According to B3LYP-D4/C-PCM, the aqueous cleavage of the Si-C bond of SiF3-CH2Si(OH)3 (a cluster model of SiC or SiCO) by acid hydrolysis with H3O⁺ (3 further explicit waters, etchant at 1 mol/L, associative path) (remark: this method missed its lab check; probably too high, as the hydronium must stay beside the bond) has a ΔG at 25 °C from the lower to the upper of the two points defining the ωB97M-V barrier of 188.1 kJ/mol.
According to B3LYP-D4/C-PCM, the aqueous cleavage of the Si-C bond of Si(OH)-CH2 at a corner of the cage Si4(CH2)6, whose other corners bear H (a cluster model of SiC) by water (3 further explicit waters, in pure water, dissociative path) (remark: this method missed its lab check) has a ΔG at 25 °C from the lower to the upper of the two points defining the ωB97M-V barrier of 199.1 kJ/mol.
According to B3LYP-D4/C-PCM, Si-Si oxidation in the Si(SiH₃)(OH)₂-SiH₃ silicon cluster model by H₂O₂(aq) (4 further explicit waters, etchant at 1 mol/L, multistep oxidation) (remark: this method missed its lab check) has a ΔG at 25 °C from the lower to the upper of the two points defining the ωB97M-V barrier of 81.0 kJ/mol.
At the B3LYP-D4/C-PCM level, aqueous scission of the Si-Si bond in SiF₂-Si by HF together with H₃O⁺ on the edge of a 10-atom silicon cage terminated with H, a cluster model of Si (100) (3 further explicit waters, etchant at 1 mol/L, its parts already together, associative path) (remark: this method missed its lab check; B3LYP-D4 and ωB97M-V disagree, so the saddle may be misplaced) shows a ΔG at 25 °C from the lower to the upper of the two points defining the ωB97M-V barrier of 126.7 kJ/mol.
At the B3LYP-D4/C-PCM level, the cleavage of the Si–O bond in the cluster model Si(NH₂)₃–OSiH₃ of silicon oxynitride by HF₂⁻ and NH₄⁺ in water (3 further explicit waters, etchant at 1 mol/L, its parts already together, associative path) (remark: this method missed its lab check; probably overstates the barrier, as another protonated group would leave first) shows a ΔG at 25 °C from the lower to the upper of the two points defining the ωB97M-V barrier of 94.2 kJ/mol.
According to B3LYP-D4/C-PCM, the aqueous cleavage of the Si-B bond of SiF3-BH3⁻ (a cluster model of boron-doped silicon) by water (3 further explicit waters, in pure water, associative path) (remark: this method missed its lab check) has a ΔG at 25 °C from the lower to the upper of the two points defining the ωB97M-V barrier of 131.4 kJ/mol.
At the B3LYP-D4/C-PCM level, the aqueous cleavage of the In-N bond of In(NH2)2(NH3)-NHIn(NH2)2(NH3) (a cluster model of InN) by HF with H3O⁺ (3 further explicit waters, etchant at 1 mol/L, its parts already together, a path on which the metal first binds the new group) (remark: this method missed its lab check; the metal has fewer neighbors than in many solids, so may react far more easily than its film; the metal may hold too few waters; ωB97M-V's barriers on metals are below measured ones; forms with a further bridge, which can be much lower, were left out) shows a ΔG at 25 °C from the lower to the upper of the two points defining the ωB97M-V barrier of 84.4 kJ/mol.
According to B3LYP-D4/C-PCM, the aqueous cleavage of the Ge-O bond of Ge(OH)3-OSiH3 (a cluster model of SiGe's oxide) by oxalic acid (3 further explicit waters, etchant at 1 mol/L, associative path) (remark: this method missed its lab check) has a ΔG at 25 °C from the lower to the upper of the two points defining the ωB97M-V barrier of 47.0 kJ/mol.
According to B3LYP-D4/C-PCM, the Br₂-induced oxidation in water of the In–N linkage in an InCl₂(H₂O)–NH₂ cluster representing InN (3 further explicit waters, etchant at 1 mol/L, multistep oxidation) (remark: this method missed its lab check; rough, as its top isn't a saddle; the metal has fewer neighbors than in many solids, so may react far more easily than its film; the metal may hold too few waters; ωB97M-V's barriers on metals are below measured ones) has a ΔG at 25 °C from the lower to the upper of the two points defining the ωB97M-V barrier of 72.6 kJ/mol.
According to B3LYP-D4/C-PCM, the water-induced splitting of the Si–N linkage of SiF₃-NHSiH₃ (a molecular model of silicon nitride) in aqueous media (1 further explicit water, in pure water, associative path) (remark: this method missed its lab check; ωB97M-V's Si-N barriers are far below those from measured etch rates) has a ΔG at 25 °C from the lower to the upper of the two points defining the ωB97M-V barrier of 57.1 kJ/mol.
At the B3LYP-D4/C-PCM level, Si-O bond cleavage in the Si(OH)₃-OC(O)CH₃ cluster model of deposited SiO₂ by the OH⁻ anion in aqueous solution (3 further explicit waters, etchant at 1 mol/L, associative path) (remark: this method missed its lab check) shows a ΔG at 25 °C from the lower to the upper of the two points defining the ωB97M-V barrier of 64.8 kJ/mol.
According to B3LYP-D4/C-PCM, the aqueous oxidation of the Si-Si bond of Si(SiH3)(OH)2-SiH3 (a cluster model of silicon) by HO2⁻ (6 further explicit waters, etchant at 1 mol/L, multistep oxidation) (remark: this method missed its lab check) has a ΔG at 25 °C from the lower to the upper of the two points defining the ωB97M-V barrier of 46.1 kJ/mol.
According to B3LYP-D4/C-PCM, HF₂⁻-induced Ge–O bond breaking in the oxidized-SiGe model compound Ge(OH)₃-OSiH₃ in water (6 further explicit waters, etchant at 1 mol/L, associative path) (remark: this method missed its lab check) has a ΔG at 25 °C from the lower to the upper of the two points defining the ωB97M-V barrier of 30.1 kJ/mol.
At the B3LYP-D4/C-PCM level, H₃O⁺-promoted hydrolysis of the Si–F bond of Si(OH)₃-F in aqueous acid (2 further explicit waters, etchant at 1 mol/L, associative path) (remark: this method missed its lab check; probably too high, as the hydronium must stay beside the bond) shows a ΔG at 25 °C from the lower to the upper of the two points defining the ωB97M-V barrier of 89.8 kJ/mol.
At the B3LYP-D4/C-PCM level, aqueous-phase scission of the zinc–selenium bond in Zn(OH)(H₂O)₂-SeH (a molecular model for ZnSe) by the OH⁻ ion (3 further explicit waters, etchant at 1 mol/L, hydrolysis) (remark: this method missed its lab check; the metal has fewer neighbors than in many solids, so may react far more easily than its film; the metal may hold too few waters; ωB97M-V's barriers on metals are below measured ones) shows a ΔG at 25 °C from the lower to the upper of the two points defining the ωB97M-V barrier of 48.8 kJ/mol.
According to B3LYP-D4/C-PCM, bond-breaking attack by aqueous HF₂⁻, with NH₄⁺ present, on the Si–O bond of the low-k SiOCH model cluster Si(CH₃)₂(OH)–OSiH₃ (3 further explicit waters, etchant at 1 mol/L, its parts already together, associative path) (remark: this method missed its lab check) has a ΔG at 25 °C from the lower to the upper of the two points defining the ωB97M-V barrier of 80.5 kJ/mol.
According to B3LYP-D4/C-PCM, the reaction of HF with InCl₂(H₂O)–OIn(OH)₂(H₂O) (model compound for In₂O₃) that cleaves the In–O linkage in aqueous solution (3 further explicit waters, etchant at 1 mol/L, a path on which the metal first binds the new group) (remark: this method missed its lab check; the metal has fewer neighbors than in many solids, so may react far more easily than its film; the metal may hold too few waters; ωB97M-V's barriers on metals are below measured ones; forms with a further bridge, which can be much lower, were left out) has a ΔG at 25 °C from the lower to the upper of the two points defining the ωB97M-V barrier of 31.9 kJ/mol.
At the B3LYP-D4/C-PCM level, aqueous-phase scission of the silicon–oxygen bond in Si(OH)F₂-OSiH₃ (a molecular model for SiO₂) by the HF₂⁻ ion (6 further explicit waters, etchant at 1 mol/L, associative path) (remark: this method missed its lab check) shows a ΔG at 25 °C from the lower to the upper of the two points defining the ωB97M-V barrier of 34.3 kJ/mol.
At the B3LYP-D4/C-PCM level, Ga–O scission by HCl(aq) in a cluster model of In, Ga, Zn or Sn oxide such as IGZO or ITO (Ga(OH)₂(H₂O)–OIn(OH)₂(H₂O)) (3 further explicit waters, etchant at 1 mol/L, its parts already together, a path on which the metal first binds the new group) (remark: this method missed its lab check; the metal has fewer neighbors than in many solids, so may react far more easily than its film; the metal may hold too few waters; ωB97M-V's barriers on metals are below measured ones; forms with a further bridge, which can be much lower, were left out) shows a ΔG at 25 °C from the lower to the upper of the two points defining the ωB97M-V barrier of 34.4 kJ/mol.
According to B3LYP-D4/C-PCM, the aqueous oxidation of the Si-Si bond of Si(OH)3-SiH2BH3⁻ (a cluster model of boron-doped silicon) by H2O2 (3 further explicit waters, etchant at 1 mol/L, one-step oxidation) (remark: this method missed its lab check) has a ΔG at 25 °C from the lower to the upper of the two points defining the ωB97M-V barrier of 107.9 kJ/mol.
According to B3LYP-D4/C-PCM, HF₂⁻ attack on the Si-C bond of SiF₃-CH=CH₂ in water, a cluster model of pristine or plasma-treated low-k dielectric (3 further explicit waters, etchant at 1 mol/L, associative path) (remark: this method missed its lab check) has a ΔG at 25 °C from the lower to the upper of the two points defining the ωB97M-V barrier of 89.4 kJ/mol.
According to B3LYP-D4/C-PCM, the aqueous cleavage of the Si-N bond of SiF3-NHSi(CH3)3 (a cluster model of SiCN) by HF with H3O⁺ (3 further explicit waters, etchant at 1 mol/L, its parts already together, associative path) (remark: this method missed its lab check; another path, with a much lower barrier, may be taken instead; ωB97M-V's Si-N barriers are far below those from measured etch rates) has a ΔG at 25 °C from the lower to the upper of the two points defining the ωB97M-V barrier of 83.4 kJ/mol.
At the B3LYP-D4/C-PCM level, cleavage of the Si-C bond in SiF₃-CH₂F by aqueous HF₂⁻, a cluster model for as-deposited and plasma-treated low-k dielectrics (3 further explicit waters, etchant at 1 mol/L, associative path) (remark: this method missed its lab check) shows a ΔG at 25 °C from the lower to the upper of the two points defining the ωB97M-V barrier of 111.9 kJ/mol.
At the B3LYP-D4/C-PCM level, the aqueous reaction of water with the SiGe model cluster SiF₃-Ge(SiH₃)₃ that breaks the Si–Ge bond (3 further explicit waters, in pure water, associative path) (remark: this method missed its lab check; ωB97M-V's barriers for Ge and SiGe are far above those from measured etch rates) shows a ΔG at 25 °C from the lower to the upper of the two points defining the ωB97M-V barrier of 74.4 kJ/mol.
According to B3LYP-D4/C-PCM, the Br₂-induced oxidation in water of the Al–As linkage in an Al(OH)₂(H₂O)–AsH₂ cluster representing AlAs (3 further explicit waters, etchant at 1 mol/L, multistep oxidation) (remark: this method missed its lab check; rough, as its top isn't a saddle; the metal has fewer neighbors than in many solids, so may react far more easily than its film; the metal may hold too few waters; ωB97M-V's barriers on metals are below measured ones) has a ΔG at 25 °C from the lower to the upper of the two points defining the ωB97M-V barrier of -5.3 kJ/mol.
According to B3LYP-D4/C-PCM, aqueous-phase scission of the silicon–oxygen bond in SiF₃-OSiH₃ (a molecular model for SiO₂) by the HF₂⁻ ion (4 further explicit waters, etchant at 1 mol/L, associative path) (remark: this method missed its lab check) has a ΔG at 25 °C from the lower to the upper of the two points defining the ωB97M-V barrier of 27.9 kJ/mol.
At the B3LYP-D4/C-PCM level, the aqueous reaction of water with the CdS model cluster Cd(OH)(H₂O)₂-SH that breaks the Cd–S bond (3 further explicit waters, in pure water, hydrolysis) (remark: this method missed its lab check; the metal has fewer neighbors than in many solids, so may react far more easily than its film; the metal may hold too few waters; ωB97M-V's barriers on metals are below measured ones) shows a ΔG at 25 °C from the lower to the upper of the two points defining the ωB97M-V barrier of 72.2 kJ/mol.
According to B3LYP-D4/C-PCM, the cleavage of the Si-N bond in Si(OH)₃-NHSiH₃ (a Si3N4 model cluster) by aqueous F⁻ (6 further explicit waters, etchant at 1 mol/L, associative path) (remark: this method missed its lab check; ωB97M-V's Si-N barriers are far below those from measured etch rates) has a ΔG at 25 °C from the lower to the upper of the two points defining the ωB97M-V barrier of 58.9 kJ/mol.
At the B3LYP-D4/C-PCM level, aqueous-phase H₂SO₅ oxidation of the Si-H bond in Si(OH)₃-H (3 further explicit waters, etchant at 1 mol/L, its parts already together, multistep oxidation) (remark: this method missed its lab check) shows a ΔG at 25 °C from the lower to the upper of the two points defining the ωB97M-V barrier of 77.2 kJ/mol.
According to B3LYP-D4/C-PCM, the aqueous cleavage of the Si-N bond of Si(CH3)2(NH2)-NHSiH3 (a cluster model of SiCN) by HF with HCl (3 further explicit waters, etchant at 1 mol/L, its parts already together, associative path) (remark: this method missed its lab check; ωB97M-V's Si-N barriers are far below those from measured etch rates) has a ΔG at 25 °C from the lower to the upper of the two points defining the ωB97M-V barrier of 44.2 kJ/mol.